LiYPCl (R3m, #160), +0.75% equibiaxial strain in (0001) / r2SCAN+rVV10 (remark: doubtful) / hole conductivity effective mass (directional harmonic mean): 1.749 m_e